We ran the study of adsorption in HSE06+D4 (starting from r²SCAN's structures) on the magnesium zirconate (0001) surface (R-3) (slab: large) and found that its adsorption energy of fluorine from HSE06 with the D4 dispersion correction is 1.94 eV. We ran the study of adsorption in HSE06+D4 (starting from r²SCAN's structures) on the ordered Ba₀.₅Ca₀.₅O (011) surface (Pnma) and found that its adsorption energy of fluorine from HSE06 with the D4 dispersion correction is -0.457 eV. When the pyrochlore lanthanum hafnium oxide (110) surface is calculated with the study of adsorption in HSE06+D4 (starting from r²SCAN's structures), the adsorption energy of fluorine from HSE06 with the D4 dispersion correction is -1.717 eV. We ran the study of adsorption in HSE06+D4 (starting from r²SCAN's structures) on the (001) surface of Ba4ZrO6 (I4/mmm) and found that its adsorption energy of fluorine from HSE06 with the D4 dispersion correction is 0.41 eV.